{"compound": "Mg2In4Ga", "space_group": "P1", "method": "DFT-PBEsol", "density of states within about 0.4 eV of the Fermi level [states/eV per atom]": 0.404}
{"compound": "Ag2Al2Ba2GaSn3", "space_group": "#5", "method": "BEEF-vdW", "density of states within about 0.4 eV of the Fermi level [states/eV per atom]": 0.372}